Simulation summary

formula; case; functional; remark; result
clean Cu(111); full inhibitor layer of trimethoxy(propyl)silane (bound by Si(nPr)(OMe)3 → SiC6H15O3* + ½ H2), 1.48 nm² supercell, coverage of 2.0 molecules/nm²; r2SCAN+rVV10; "the full layer is bonded otherwise than a lone molecule; the full layer is unfavourable at 200 °C and 100 Pa; this layer may not form"; "mean length of the C-Cu bonds to the surface 2.05 Å; mean Bader charge of a molecule's largest adsorbed fragment -0.44 e; change in the cell's dipole moment from the uninhibited surface (positive if its positive end points outward) 1.41 e Å"
isolated neutral Cl–Mn diatomic system; lowest-lying state found, measured from the free-atom dissociation limit; scalar-relativistic LDA; not checked against measurements; "interaction energy (0.2 Å apart) 8125.9 eV; interaction energy (0.25 Å apart) 5142.4 eV; interaction energy (0.3 Å apart) 3364.3 eV; interaction energy (0.35 Å apart) 2286.0 eV; interaction energy (0.4 Å apart) 1596.3 eV; interaction energy (0.45 Å apart) 1142.7 eV"
conversion of adsorbed CH3CH2C(O)CCHC and adsorbed oxygen into adsorbed CH3CHC(O)CCHC and adsorbed OH on Mo(110); -; optB88-vdW//rev-vdW-DF2; not checked against measurements; reaction energy (each species adsorbed separately) 0.95 eV
F_O in amorphous In-Ga-Zn-O (In:Ga:Zn = 1:1:4); 4-fold O site, pre-defect distances 1.97/1.97 Å to Zn and 2.08/2.48 Å to In; HSE06; "a learned potential made the glass; not checked against measurements; one site in one model"; "reaction energy of filling the O vacancy (negative if favourable) (from ½F2, charge 0 when empty and +1 when filled, Fermi level at the conduction band minimum) -4.08 eV; reaction energy of filling the O vacancy (negative if favourable) (from ½F2, charge +2 when empty and +1 when filled, Fermi level at the conduction band minimum) -4.41 eV"
the gas-phase reaction TiCl3(SMe) → TiCl3 + SMe; -; a collision-limit estimate on PBE0-D3(BJ); not checked against measurements; "log10 of an upper bound on the high-pressure rate constant in s⁻¹ (200 °C) -10.4; log10 of an upper bound on the high-pressure rate constant in s⁻¹ (300 °C) -5.6; log10 of an upper bound on the high-pressure rate constant in s⁻¹ (400 °C) -2.1"
single Zn adatom on bare α-quartz SiO2(0001), closed by siloxane bridges; -; r2SCAN+rVV10; -; "distance to the nearest O atom (at the easiest hop's saddle) 3.58 Å; height above the clean surface's outermost atom (at the easiest hop's saddle) 3.21 Å; Bader charge (at the easiest hop's saddle) 0.03 e; magnitude of its Hirshfeld spin moment (at the easiest hop's saddle) 0.00 μB"
Si–Si bond cleavage in SiH2(OH)-Si(SiH3)(GeH3)2 (SiGe cluster model) by H2O in aqueous solution; direct mechanism in pure water, no adduct, 3 extra explicit H2O; ωB97M-V/C-PCM//B3LYP-D4; "this method missed its lab check; the change with temperature is unreliable"; "log10 of the Eyring rate per bond in s⁻¹ (80 °C, in pure water) -1.8; log10 of the Eyring rate per bond in s⁻¹ (160 °C, in pure water) -0.8"
a-SiCN:H (21 at.% H, Si46N32C26H28); one CH4 molecule; transition-state theory on r2SCAN on r2SCAN+rVV10 geometries; "not checked against measurements; the glass is a bond-switching model; for the intact gas, which may also react with the glass; uncertain by an order of magnitude or more; a real film may be far more permeable"; "log10 of the permeability in mol/(m s Pa) (dilute gas, 25 °C, median over 5 cells) -72.3; log10 of the permeability in mol/(m s Pa) (dilute gas, 200 °C, median over 5 cells) -51.4; log10 of the permeability in mol/(m s Pa) (dilute gas, 400 °C, median over 5 cells) -40.8"
surface reaction CH3NCH2_ads → CH2NCH2_ads + H_ads on TiN(100), N/Ti termination; -; r2SCAN+rVV10//rev-vdW-DF2; the same calculation in rev-vdW-DF2 missed its lab check; "activation barrier from the adsorbed reactant 0.76 eV; energy of the transition state relative to the gas-phase reactant -0.40 eV"
gas-phase dissociation AlMe(acac)⁺ → Al(acac) + CH3⁺; acac: acetylacetonato; ωB97M-V//ωB97X-D3(BJ); not checked against measurements; dissociation energy at 0 K 6.77 eV
gaseous RuO2H; name: hydridodioxoruthenium; ωB97M-V//ωB97X-D3(BJ); "not checked against measurements; unsure, as CCSD(T) disagrees"; adiabatic ionization energy (the cation is rearranged) 8.67 eV
amorphous Al2O3 MIM capacitor with W(110) electrodes; "Al atom (bonded to 3 O at 1.82 to 1.95 Å and 4 W at 2.71 to 3.21 Å; 2.2 Å into the amorphous Al2O3 from the electrode's outer plane) in a stack"; LAK ΔSCF on r2SCAN geometries; "atoms' shifts narrowly missed their lab check; one small model of the interface; the stack has a lower, rebuilt form; the shift's zero is unsure by a few tenths of an eV; the frozen core made Al's shifts 12% off in test molecules"; core-level Al 2p binding-energy shift (relative to the mean line 3 to 5.5 Å from the metal in the amorphous Al2O3) -1.90 eV
Hf in place of one Co atom in the top plane of the ferromagnetic Co(0001) surface; -; rev-vdW-DF2; -; "height of Hf above the clean surface's top atoms 0.46 Å; displacement of Hf from the lattice site 0.46 Å; distance from Hf to the nearest Co 2.58 Å; Bader charge of Hf 1.20 e; change in the slab's magnetic moment -4.3 μB; largest displacement of a host atom 0.06 Å"
Ga2O3 (amorphous); "Ga atom (bonded to 4 O; 3.47 Å from the defect) at interstitial H (charge +1; as a hydroxyl; nearest metals Ga at 2.3 Å, Ga at 2.6 Å, Ga at 2.7 Å, Ga at 2.8 Å and Ga at 2.9 Å)"; r2SCAN; "such values missed their lab check; a learned potential made the glass; includes a lasting rearrangement of the glass"; "quadrupole coupling C_Q of ⁷¹Ga -17.3 MHz; field-gradient asymmetry η 0.47"
attack of H3PO4(aq) that breaks the Si–N bond of Si(NHSiH3)(NH2)2-NH2 (a cluster representing silicon nitride); 3 added explicit waters, c(etchant) = 1 mol/L, along the associative path; ωB97M-V/SMD//B3LYP-D4; this method missed its lab check; "Gibbs energy of the fourth transition state relative to the separated reactants (Si-O forms, 25 °C) -24.6 kJ/mol; Gibbs energy of the fourth intermediate relative to the separated reactants (adduct, 25 °C) -103.7 kJ/mol; Gibbs energy of the fifth transition state relative to the separated reactants (Si-N breaks, 25 °C) -67.3 kJ/mol; Gibbs energy of the product complex relative to the separated reactants (25 °C) -115.6 kJ/mol"
one N atom replacing one O atom in amorphous Ga-Zn oxide (Ga:Zn atomic ratio 5:1); O site, d(O–Ga) = 1.90, 1.92 Å and d(O–Zn) = 2.01, 2.12 Å in the defect-free cell, EF = E_CBM, chemical potentials from ½N2 and ½O2; r2SCAN; "a learned potential made the glass; not checked against measurements, and a related check on crystals missed; a single hole may be bound too weakly; one site in one model"; formation energy (charge 0) 4.76 eV
amorphous-phase AlF3; reaction AlCl* + 2 F* → Al vacancy + AlF2Cl(g) at a top Al atom (originally bonded to 5 F), surface area of 1.39 nm² per cell; RPBE//r2SCAN+rVV10; "not checked against measurements; one site of one small amorphous model"; desorption energy of the etch product 2.30 eV
SiHMe3 adsorbed on fluorinated monoclinic HfO2(-111), with 18.3 F per nm²; coverage 0.76 × 10¹⁴ cm⁻², molecular state; HSE06-D3//r2SCAN+rVV10; "not checked against measurements; the surface is metastable, as it has a lower form; a bond of the surface opens"; adsorption energy (negative if bound) -0.98 eV
H3PO4-mediated Si–N bond scission in aqueous solution at a SiF-NH vertex of the Si4(NH)6 cage (silicon nitride cluster model, H on the other vertices); 3 added explicit waters, c(etchant) = 1 mol/L, along the associative path; ωB97M-V/SMD//B3LYP-D4; this method missed its lab check; "Gibbs energy of the reactant complex relative to the separated reactants (25 °C) 2.5 kJ/mol; Gibbs energy of the first transition state relative to the separated reactants (Si-O forms, 25 °C) 24.9 kJ/mol; Gibbs energy of the first intermediate relative to the separated reactants (adduct, 25 °C) -19.5 kJ/mol; Gibbs energy of the second intermediate relative to the separated reactants (adduct, 25 °C) -25.5 kJ/mol; Gibbs energy of the product complex relative to the separated reactants (25 °C) -126.4 kJ/mol"
4H-SiC(0001), with one H on each top Si atom, after adsorbing 2.0 H per nm²; removal of one surface atom as SiH4(g), 0.98 nm² cell; HSE06//r2SCAN+rVV10; "not checked against measurements; a rebuilt layer, which a real surface needn't reach; an upper bound; on the hexagonally stacked one of this polytype's two terraces"; removal energy (at the easiest site found, with any ligands taken from the surface) 5.60 eV
the gas-phase dissociative ionization e⁻ + ZnMe(NEtMe) → ZnMe + NEtMe⁺ (rearranged) + 2 e⁻; -; CCSD(T)//ωB97X-D3(BJ); not checked against measurements; thermochemical threshold energy at 0 K 8.48 eV
InP; C replacing In, q = +1, defect density 1×10²⁰ cm⁻³, without phonon-carrier scattering; PBEsol (partly with r2SCAN force constants) + T-matrix and Boltzmann transport; the same calculation in r2SCAN missed its lab check on dopants that give free carriers; "mean phonon-defect scattering rate from the mass change alone (0.5 THz) 0.045 ns⁻¹; mean phonon-defect scattering rate from the mass change alone (1 THz) 0.80 ns⁻¹; mean phonon-defect scattering rate from the mass change alone (1.5 THz) 5.5 ns⁻¹; mean phonon-defect scattering rate from the mass change alone (2 THz) 27 ns⁻¹; mean phonon-defect scattering rate from the mass change alone (3 THz) 210 ns⁻¹"
dissociative electron ionisation of an isolated OsF6 molecule giving neutral OsF5, F⁺ and 2 outgoing electrons; -; ωB97M-V//ωB97X-D3(BJ); not checked against measurements; thermochemical threshold energy at 0 K 20.69 eV
bare NiSi(010), in the setting Pnma, whose b is the shortest axis; inhibitor layer of butanethiol (bound by BuSH → C4H9S* + H*), 1.13 nm² cell, 0.9 molecules per nm²; r2SCAN+rVV10; the slab has a lower form; "fraction of the surface covered by the molecules' van der Waals spheres 0.33; diameter of the widest opening 7.0 Å; mean height of the molecules' top atoms above the surface 5.1 Å"